{"compound": "CrMoAl8", "space_group": "C2/m", "method": "RPBE", "net spin moment [μB/atom]": 0.08}
{"compound": "4H-SiC", "space_group": "P63mc", "system": "-2.4% biaxial strain in the (0001) plane", "measured": "unstrained SiC (4H, P63mc): band gap = 3.2 eV (298 K)", "method": "GGA-PBE", "theoretical band-gap energy [eV]": 2.02}
{"compound": "wurtzite GaAs", "measured": "GaAs (F-43m): Young's modulus = 118 GPa; GaAs (phase not stated): shear modulus = 46.6 GPa (isotropic average)", "method": "DFT-LDA", "Hill-averaged shear modulus G_H [GPa]": 44.41, "modulus of elasticity (Hill average) [GPa]": 110.9, "elastic tensor component C11 [GPa]": 139.0, "elastic tensor component C12 [GPa]": 47.85, "elastic tensor component C13 [GPa]": 31.62}
{"compound": "L12 Pt3Ni", "method": "WC", "net spin moment [μB/atom]": 0.00}
{"compound": "GaIn2N3", "space_group": "P3m1", "system": "shear strain of +3% between the [1-100] and [0001] directions", "method": "GGA-PBE", "theoretical band-gap energy [eV]": 0.23}
{"compound": "antifluorite Mg2Ge", "space_group": "Fm-3m", "method": "PET-OMAD-S (machine-learned potential)", "remark": "without LO-TO splitting", "top zone-centre optical mode [cm⁻¹]": 249}
{"compound": "ZnSiN2", "space_group": "P3m1", "system": "+1% strain along [0001], no Poisson relaxation", "method": "HSE06@PBE", "theoretical lowest direct bandgap [eV]": 2.167}
{"compound": "Si8C5Ge3", "space_group": "Cm", "system": "-1.2% uniaxial strain along [001]", "method": "GGA-PBEsol", "D(E) averaged from about 0.4 eV below to about 0.4 eV above E_F [states/eV per atom]": 0.122, "E_strained − E_unstrained [meV/atom]": 1.238, "σ_uniaxial (tensile > 0) [GPa]": -2.237}